{"formula": "Ca2CdAs2", "sg": "Cmc21", "xc": "r2SCAN+rVV10", "largest coupling of a longitudinal thickness vibration [%]": 8.9, "largest longitudinal piezoelectric strain coefficient [pC/N]": 28.4, "largest longitudinal piezoelectric stress coefficient [C/m²]": 0.90, "largest transverse coefficient e31,f of a clamped film [C/m²]": 1.16, "largest longitudinal piezoelectric voltage coefficient [mV m/N]": 145.1, "largest harvesting figure e31,f²/ε [GPa]": 7.6}
{"formula": "Nd3CuSnS7", "sg": "P63", "xc": "r2SCAN meta-GGA", "largest coupling of a longitudinal thickness vibration [%]": 21.0, "largest longitudinal piezoelectric strain coefficient [pC/N]": 88.0, "largest longitudinal piezoelectric stress coefficient [C/m²]": 1.38, "largest transverse coefficient e31,f of a clamped film [C/m²]": 1.76, "largest longitudinal piezoelectric voltage coefficient [mV m/N]": 322.0, "largest harvesting figure e31,f²/ε [GPa]": 16.3}
{"formula": "LiSnBr3", "sg": "R3c", "xc": "r2SCAN+rVV10", "largest coupling of a longitudinal thickness vibration [%]": 33.9, "largest longitudinal piezoelectric stress coefficient [C/m²]": 1.25, "largest transverse coefficient e31,f of a clamped film [C/m²]": 1.14, "largest harvesting figure e31,f²/ε [GPa]": 5.5, "hydrostatic piezoelectric coefficient [pC/N]": 58.3, "least principal strain coefficient in a field along the polar axis [pC/N]": 14.9}
{"formula": "SrCO3", "sg": "Ama2", "xc": "r2SCAN meta-GGA", "largest coupling of a longitudinal thickness vibration [%]": 12.4, "largest longitudinal piezoelectric strain coefficient [pC/N]": 15.1, "largest longitudinal piezoelectric stress coefficient [C/m²]": 0.96, "largest longitudinal piezoelectric voltage coefficient [mV m/N]": 154.7, "hydrostatic piezoelectric coefficient [pC/N]": 14.1, "largest piezoelectric shear coefficient [pC/N]": 18.6}
{"formula": "NaNb3O8", "sg": "Cm", "xc": "r2SCAN meta-GGA", "largest coupling of a longitudinal thickness vibration [%]": 48.5, "largest longitudinal piezoelectric strain coefficient [pC/N]": 36.0, "largest longitudinal piezoelectric stress coefficient [C/m²]": 6.38, "largest transverse coefficient e31,f of a clamped film [C/m²]": 3.22, "largest longitudinal piezoelectric voltage coefficient [mV m/N]": 84.0, "largest harvesting figure e31,f²/ε [GPa]": 25.8}
{"formula": "Rb3TbF6", "sg": "R3", "xc": "r2SCAN meta-GGA", "largest coupling of a longitudinal thickness vibration [%]": 13.5, "largest longitudinal piezoelectric strain coefficient [pC/N]": 44.1, "largest longitudinal piezoelectric stress coefficient [C/m²]": 0.54, "largest transverse coefficient e31,f of a clamped film [C/m²]": 0.52, "largest longitudinal piezoelectric voltage coefficient [mV m/N]": 429.1, "largest harvesting figure e31,f²/ε [GPa]": 3.0}
{"formula": "K2NbO3(OH)", "sg": "Pc", "xc": "r2SCAN meta-GGA", "largest coupling of a longitudinal thickness vibration [%]": 44.9, "largest longitudinal piezoelectric strain coefficient [pC/N]": 50.2, "largest longitudinal piezoelectric stress coefficient [C/m²]": 3.05, "largest transverse coefficient e31,f of a clamped film [C/m²]": 2.15, "largest longitudinal piezoelectric voltage coefficient [mV m/N]": 169.0, "largest harvesting figure e31,f²/ε [GPa]": 17.8}
{"formula": "ZrTiO4", "sg": "Pnc2", "xc": "r2SCAN meta-GGA", "largest coupling of a longitudinal thickness vibration [%]": 19.2, "largest longitudinal piezoelectric strain coefficient [pC/N]": 60.8, "largest longitudinal piezoelectric stress coefficient [C/m²]": 3.52, "largest transverse coefficient e31,f of a clamped film [C/m²]": 4.18, "largest longitudinal piezoelectric voltage coefficient [mV m/N]": 122.6, "largest harvesting figure e31,f²/ε [GPa]": 34.2}
{"formula": "NaGaO2", "sg": "I-42d", "xc": "r2SCAN meta-GGA", "largest coupling of a longitudinal thickness vibration [%]": 9.4, "largest longitudinal piezoelectric strain coefficient [pC/N]": 16.9, "largest longitudinal piezoelectric stress coefficient [C/m²]": 0.96, "largest transverse coefficient e31,f of a clamped film [C/m²]": 1.56, "largest longitudinal piezoelectric voltage coefficient [mV m/N]": 190.8, "largest harvesting figure e31,f²/ε [GPa]": 30.3}
{"formula": "Na2(NO2)(NO3)", "sg": "C2", "xc": "r2SCAN meta-GGA", "largest coupling of a longitudinal thickness vibration [%]": 7.5, "largest longitudinal piezoelectric stress coefficient [C/m²]": 0.46}
{"formula": "YBiF6", "sg": "Amm2", "xc": "r2SCAN meta-GGA", "largest coupling of a longitudinal thickness vibration [%]": 0.6, "largest longitudinal piezoelectric strain coefficient [pC/N]": 4.9, "largest longitudinal piezoelectric stress coefficient [C/m²]": 0.45, "largest transverse coefficient e31,f of a clamped film [C/m²]": 0.48, "largest longitudinal piezoelectric voltage coefficient [mV m/N]": 21.4, "largest harvesting figure e31,f²/ε [GPa]": 2.1}
{"formula": "SrMgF4", "sg": "Cmc21", "xc": "r2SCAN meta-GGA", "largest coupling of a longitudinal thickness vibration [%]": 6.6, "largest longitudinal piezoelectric stress coefficient [C/m²]": 0.87, "largest transverse coefficient e31,f of a clamped film [C/m²]": 1.72, "largest harvesting figure e31,f²/ε [GPa]": 21.8, "hydrostatic piezoelectric coefficient [pC/N]": 2.1, "least principal strain coefficient in a field along the polar axis [pC/N]": -2.1}
{"formula": "Ga2O3", "sg": "P21", "xc": "r2SCAN meta-GGA", "largest coupling of a longitudinal thickness vibration [%]": 4.4, "largest longitudinal piezoelectric strain coefficient [pC/N]": 8.6, "largest longitudinal piezoelectric stress coefficient [C/m²]": 1.19, "largest transverse coefficient e31,f of a clamped film [C/m²]": 1.08, "largest longitudinal piezoelectric voltage coefficient [mV m/N]": 63.3, "largest harvesting figure e31,f²/ε [GPa]": 9.3}
{"formula": "natrolite (Na2Al2Si3O10·2H2O)", "xc": "r2SCAN meta-GGA", "largest coupling of a longitudinal thickness vibration [%]": 2.0, "largest longitudinal piezoelectric strain coefficient [pC/N]": 4.9, "largest longitudinal piezoelectric stress coefficient [C/m²]": 0.27, "largest transverse coefficient e31,f of a clamped film [C/m²]": 0.34, "largest longitudinal piezoelectric voltage coefficient [mV m/N]": 115.0, "largest harvesting figure e31,f²/ε [GPa]": 2.8}
{"formula": "Zn2(NH2)F3", "sg": "C2", "xc": "r2SCAN+rVV10", "largest coupling of a longitudinal thickness vibration [%]": 15.4, "largest longitudinal piezoelectric strain coefficient [pC/N]": 14.6, "largest longitudinal piezoelectric stress coefficient [C/m²]": 1.06, "largest transverse coefficient e31,f of a clamped film [C/m²]": 1.24, "largest longitudinal piezoelectric voltage coefficient [mV m/N]": 172.6, "largest harvesting figure e31,f²/ε [GPa]": 14.8}
{"formula": "Na2GaAlSi2O8", "sg": "P-4", "xc": "r2SCAN meta-GGA", "largest coupling of a longitudinal thickness vibration [%]": 3.5, "largest longitudinal piezoelectric strain coefficient [pC/N]": 6.3, "largest longitudinal piezoelectric stress coefficient [C/m²]": 0.43, "largest transverse coefficient e31,f of a clamped film [C/m²]": 0.61, "largest longitudinal piezoelectric voltage coefficient [mV m/N]": 120.8, "largest harvesting figure e31,f²/ε [GPa]": 6.6}
{"formula": "ZnCl2", "sg": "I-42d", "xc": "r2SCAN+rVV10", "largest coupling of a longitudinal thickness vibration [%]": 1.9, "largest longitudinal piezoelectric strain coefficient [pC/N]": 7.2, "largest longitudinal piezoelectric stress coefficient [C/m²]": 0.18, "largest longitudinal piezoelectric voltage coefficient [mV m/N]": 149.2, "hydrostatic piezoelectric coefficient [pC/N]": 0.0, "largest piezoelectric shear coefficient [pC/N]": 21.3}
{"formula": "Ba2LaVO6", "sg": "Cmc21", "xc": "r2SCAN meta-GGA", "largest coupling of a longitudinal thickness vibration [%]": 1.9, "largest longitudinal piezoelectric strain coefficient [pC/N]": 3.8, "largest longitudinal piezoelectric stress coefficient [C/m²]": 0.56, "largest transverse coefficient e31,f of a clamped film [C/m²]": 0.23, "largest longitudinal piezoelectric voltage coefficient [mV m/N]": 27.4, "largest harvesting figure e31,f²/ε [GPa]": 0.5}
{"formula": "RbNbB2O6", "sg": "Cc", "xc": "r2SCAN meta-GGA", "largest coupling of a longitudinal thickness vibration [%]": 25.1, "largest longitudinal piezoelectric strain coefficient [pC/N]": 21.3, "largest longitudinal piezoelectric stress coefficient [C/m²]": 1.44, "largest transverse coefficient e31,f of a clamped film [C/m²]": 0.73, "largest longitudinal piezoelectric voltage coefficient [mV m/N]": 167.0, "largest harvesting figure e31,f²/ε [GPa]": 4.5}
{"formula": "Li2CdBr4", "sg": "Pmn21", "xc": "r2SCAN+rVV10", "largest coupling of a longitudinal thickness vibration [%]": 7.4, "largest longitudinal piezoelectric strain coefficient [pC/N]": 18.6, "largest longitudinal piezoelectric stress coefficient [C/m²]": 0.32, "largest transverse coefficient e31,f of a clamped film [C/m²]": 0.30, "largest longitudinal piezoelectric voltage coefficient [mV m/N]": 334.6, "largest harvesting figure e31,f²/ε [GPa]": 1.7}
{"formula": "Li2AlCl5", "sg": "P21", "xc": "r2SCAN+rVV10", "largest coupling of a longitudinal thickness vibration [%]": 7.8, "largest longitudinal piezoelectric strain coefficient [pC/N]": 14.7, "largest longitudinal piezoelectric stress coefficient [C/m²]": 0.27, "largest transverse coefficient e31,f of a clamped film [C/m²]": 0.18, "largest longitudinal piezoelectric voltage coefficient [mV m/N]": 344.0, "largest harvesting figure e31,f²/ε [GPa]": 0.9}
{"formula": "NaOH·H2O", "sg": "Cc", "xc": "r2SCAN meta-GGA", "largest coupling of a longitudinal thickness vibration [%]": 18.0, "largest longitudinal piezoelectric strain coefficient [pC/N]": 52.3, "largest longitudinal piezoelectric stress coefficient [C/m²]": 0.75, "largest transverse coefficient e31,f of a clamped film [C/m²]": 1.08, "largest longitudinal piezoelectric voltage coefficient [mV m/N]": 508.2, "largest harvesting figure e31,f²/ε [GPa]": 20.2}
{"formula": "NaY3SiS7", "sg": "P63", "xc": "r2SCAN+rVV10", "largest coupling of a longitudinal thickness vibration [%]": 17.7, "largest longitudinal piezoelectric strain coefficient [pC/N]": 40.5, "largest longitudinal piezoelectric stress coefficient [C/m²]": 1.77, "largest transverse coefficient e31,f of a clamped film [C/m²]": 1.47, "largest longitudinal piezoelectric voltage coefficient [mV m/N]": 167.0, "largest harvesting figure e31,f²/ε [GPa]": 11.1}
{"formula": "CsPbCl2F", "sg": "Amm2", "xc": "r2SCAN+rVV10", "largest coupling of a longitudinal thickness vibration [%]": 0.9, "largest longitudinal piezoelectric strain coefficient [pC/N]": 11.0, "largest longitudinal piezoelectric stress coefficient [C/m²]": 0.23, "largest longitudinal piezoelectric voltage coefficient [mV m/N]": 82.1, "hydrostatic piezoelectric coefficient [pC/N]": 3.9, "largest piezoelectric shear coefficient [pC/N]": 24.3}
{"formula": "PbHfO3", "sg": "R3m", "xc": "r2SCAN meta-GGA", "largest coupling of a longitudinal thickness vibration [%]": 14.2, "largest longitudinal piezoelectric strain coefficient [pC/N]": 25.5, "largest longitudinal piezoelectric stress coefficient [C/m²]": 3.71, "largest transverse coefficient e31,f of a clamped film [C/m²]": 3.24, "largest longitudinal piezoelectric voltage coefficient [mV m/N]": 53.8, "largest harvesting figure e31,f²/ε [GPa]": 24.3}
{"formula": "KGeBr3", "sg": "R3c", "xc": "r2SCAN+rVV10", "largest coupling of a longitudinal thickness vibration [%]": 46.5, "largest longitudinal piezoelectric stress coefficient [C/m²]": 0.91, "largest transverse coefficient e31,f of a clamped film [C/m²]": 0.42, "largest harvesting figure e31,f²/ε [GPa]": 1.3, "hydrostatic piezoelectric coefficient [pC/N]": 88.2, "largest coupling of a shear thickness vibration [%]": 19.5}
{"formula": "Na5(HPO4)(PO4)", "sg": "Pmn21", "xc": "r2SCAN meta-GGA", "largest coupling of a longitudinal thickness vibration [%]": 43.7, "largest longitudinal piezoelectric strain coefficient [pC/N]": 53.3, "largest longitudinal piezoelectric stress coefficient [C/m²]": 1.17, "largest transverse coefficient e31,f of a clamped film [C/m²]": 0.96, "largest longitudinal piezoelectric voltage coefficient [mV m/N]": 476.2, "largest harvesting figure e31,f²/ε [GPa]": 11.9}
{"formula": "NaOH", "sg": "Imm2", "xc": "r2SCAN meta-GGA", "largest coupling of a longitudinal thickness vibration [%]": 21.0, "largest longitudinal piezoelectric stress coefficient [C/m²]": 1.26, "largest coupling of a shear thickness vibration [%]": 86.1}
{"formula": "NaBaIrH6", "sg": "F-43m", "xc": "r2SCAN meta-GGA", "largest coupling of a longitudinal thickness vibration [%]": 6.9, "largest longitudinal piezoelectric strain coefficient [pC/N]": 22.5, "largest longitudinal piezoelectric stress coefficient [C/m²]": 0.57, "largest transverse coefficient e31,f of a clamped film [C/m²]": 0.68, "largest longitudinal piezoelectric voltage coefficient [mV m/N]": 221.6, "largest harvesting figure e31,f²/ε [GPa]": 5.2}
{"formula": "NaCaTi2VSiO10", "sg": "C2", "xc": "r2SCAN meta-GGA", "largest coupling of a longitudinal thickness vibration [%]": 24.5, "largest longitudinal piezoelectric strain coefficient [pC/N]": 39.3, "largest longitudinal piezoelectric stress coefficient [C/m²]": 6.33, "largest transverse coefficient e31,f of a clamped film [C/m²]": 2.23, "largest longitudinal piezoelectric voltage coefficient [mV m/N]": 40.7, "largest harvesting figure e31,f²/ε [GPa]": 13.7}
{"formula": "Na4Al3Si3O12Cl", "sg": "P-43n", "xc": "r2SCAN meta-GGA", "largest coupling of a longitudinal thickness vibration [%]": 1.7, "largest longitudinal piezoelectric strain coefficient [pC/N]": 3.9, "largest longitudinal piezoelectric stress coefficient [C/m²]": 0.28, "largest transverse coefficient e31,f of a clamped film [C/m²]": 0.24, "largest longitudinal piezoelectric voltage coefficient [mV m/N]": 89.4, "largest harvesting figure e31,f²/ε [GPa]": 1.4}
{"formula": "KNa(IO3)2", "sg": "R3", "xc": "r2SCAN meta-GGA", "largest coupling of a longitudinal thickness vibration [%]": 35.9, "largest longitudinal piezoelectric strain coefficient [pC/N]": 50.2, "largest longitudinal piezoelectric stress coefficient [C/m²]": 1.16, "largest transverse coefficient e31,f of a clamped film [C/m²]": 0.56, "largest longitudinal piezoelectric voltage coefficient [mV m/N]": 388.2, "largest harvesting figure e31,f²/ε [GPa]": 2.7}